Calculated properties

Compound & Space group & Case & Functional & Result \\
\hline
A15 AlNb3 & Pm-3n, No. 223 & Re_Al, substitution level 1/8 & r²SCAN & length of lattice vector a 5.180 Å; mean distance between the dopant and its 12 nearest neighbours 2.881 Å; per-atom volume change ΔV/V0 -0.163 % \\
ordered Rb0.5K0.5C & Pnma, No. 62 & Cs_Rb, substitution level 1/8 & HSE06 & length of lattice vector a 7.954 Å; cell parameter along the b axis 5.774 Å; unit-cell edge length c 9.023 Å; mean distance between the dopant and its 6 nearest neighbours 3.394 Å; per-atom volume change ΔV/V0 0.972 % \\
AuSeTl & C2/m, No. 12 & - & r²SCAN & length of lattice vector a 10.74 Å; cell parameter along the b axis 6.724 Å; unit-cell edge length c 5.561 Å \\
Al3HfZr & C2, No. 5 & - & r²SCAN & length of lattice vector a 13.85 Å; cell parameter along the b axis 5.526 Å; unit-cell edge length c 9.536 Å; crystallographic density Dx 6.384 g/cm^3; mean nearest-neighbor separation 2.720 Å; β (conventional cell) 90.01 deg \\
Mo2ReS8Zr & Pmm2, No. 25 & In_Mo (site 2 of 2), substitution level 1/4 & r2SCAN+D3(BJ) & length of lattice vector a 3.375 Å; cell parameter along the b axis 12.06 Å; unit-cell edge length c 5.673 Å; mean distance between the dopant and its 6 nearest neighbours 2.586 Å; per-atom volume change ΔV/V0 3.413 % \\
CoGeV & Pnma, No. 62 & - & r²SCAN & length of lattice vector a 6.019 Å; cell parameter along the b axis 3.634 Å; unit-cell edge length c 6.899 Å; crystallographic density Dx 8.033 g/cm^3; mean nearest-neighbor separation 2.375 Å; min. internuclear distance 2.296 Å \\
Fe4GaZn & C2/m, No. 12 & - & r²SCAN & length of lattice vector a 8.693 Å; cell parameter along the b axis 4.088 Å; unit-cell edge length c 5.044 Å; crystallographic density Dx 8.149 g/cm^3; mean nearest-neighbor separation 2.480 Å; β (conventional cell) 125.4 deg \\
Se3Zr & P21/m, No. 11 & Pt_Zr, Pt doping level: 12.5% & r2SCAN+rVV10 & length of lattice vector a 5.339 Å; cell parameter along the b axis 3.807 Å; unit-cell edge length c 9.648 Å; mean distance between the dopant and its 8 nearest neighbours 2.853 Å; per-atom volume change ΔV/V0 1.348 % \\
Nb5Se4 & I4/m, No. 87 & Ce_Nb (12-fold site), substitution level 1/15 & PBEsol & length of lattice vector a 9.913 Å; unit-cell edge length c 3.422 Å; mean distance between the dopant and its 12 nearest neighbours 2.917 Å; per-atom volume change ΔV/V0 1.688 % \\
C4Nb3W & R-3m, No. 166 & - & r²SCAN & length of lattice vector a 3.148 Å; unit-cell edge length c 30.80 Å \\
stannite Cu2HgS4Sn & - & Pt_Cu, substitution level 1/10 & r²SCAN & length of lattice vector a 5.578 Å; unit-cell edge length c 10.95 Å; per-atom volume change ΔV/V0 -0.205 % \\
As2GdNi4 & P42/mnm, No. 136 & - & PBEsol & length of lattice vector a 7.178 Å; unit-cell edge length c 3.727 Å; crystallographic density Dx 9.372 g/cm^3; mean nearest-neighbor separation 2.441 Å; min. internuclear distance 2.370 Å \\
Cs2PdS2 & Immm, No. 71 & P_S, substitution level 1/14 & HSE06 & length of lattice vector a 3.722 Å; cell parameter along the b axis 7.583 Å; unit-cell edge length c 10.47 Å; mean distance between the dopant and its 2 nearest neighbours 2.310 Å; per-atom volume change ΔV/V0 0.577 % \\
BiSbTe3 & R3m, No. 160 & Pb_Bi, Pb doping level: 14.3% & r2SCAN+D3(BJ) & length of lattice vector a 4.331 Å; unit-cell edge length c 31.24 Å; mean distance between the dopant and its 6 nearest neighbours 3.211 Å; per-atom volume change ΔV/V0 0.006 % \\
AlAs3In2 & P1, No. 1 & - & r²SCAN & length of lattice vector a 4.211 Å; cell parameter along the b axis 8.430 Å; unit-cell edge length c 9.432 Å \\
ordered MoS0.6Se1.4 & Cm, No. 8 & Te_S (site 2 of 3), Te doping level: 16.7% & r2SCAN+D3(BJ) & length of lattice vector a 16.05 Å; cell parameter along the b axis 3.280 Å; unit-cell edge length c 11.50 Å; mean distance between the dopant and its 3 nearest neighbours 2.692 Å; per-atom volume change ΔV/V0 2.350 % \\
GeIrTi & P-6m2, No. 187 & - & r²SCAN & length of lattice vector a 4.252 Å; unit-cell edge length c 2.868 Å \\
BaMgBiF & P4/nmm & Ag substituting for Mg, 1 in 8 & r²SCAN & length of lattice vector a 4.635 Å; unit-cell edge length c 9.983 Å; mean distance between the dopant and its 8 nearest neighbours 3.086 Å; per-atom volume change ΔV/V0 -0.419 % \\
Co3Ni4Pd & Pmm2, No. 25 & Au_Pd, substitution level 1/4 & r²SCAN & length of lattice vector a 2.524 Å; cell parameter along the b axis 3.502 Å; unit-cell edge length c 10.23 Å; mean distance between the dopant and its 12 nearest neighbours 2.625 Å; per-atom volume change ΔV/V0 0.724 % \\
Ge8Si3Sn & P1, No. 1 & Al_Ge (site 6 of 8), substitution level 1/16 & r²SCAN & length of lattice vector a 4.010 Å; cell parameter along the b axis 6.990 Å; unit-cell edge length c 10.68 Å; mean distance between the dopant and its 4 nearest neighbours 2.450 Å; per-atom volume change ΔV/V0 0.550 % \\
La2MgMoO6 & C2/m, No. 12 & Au_Mg, substitution level 1/4 & r²SCAN & length of lattice vector a 10.09 Å; cell parameter along the b axis 5.546 Å; unit-cell edge length c 5.746 Å; mean distance between the dopant and its 6 nearest neighbours 2.353 Å; per-atom volume change ΔV/V0 3.801 % \\
Al2Bi2O7Sr & R32, No. 155 & - & HSE06 & length of lattice vector a 5.438 Å; unit-cell edge length c 23.49 Å \\
ordered Hf0.5Ti0.5Zn & P4/mmm, No. 123 & Nb_Ti, substitution level 1/8 & r²SCAN & length of lattice vector a 3.214 Å; unit-cell edge length c 6.378 Å; mean distance between the dopant and its 8 nearest neighbours 2.757 Å; per-atom volume change ΔV/V0 0.398 % \\
Hf4MgSe8 & R-3m, No. 166 & - & r²SCAN & length of lattice vector a 7.444 Å; unit-cell edge length c 19.55 Å \\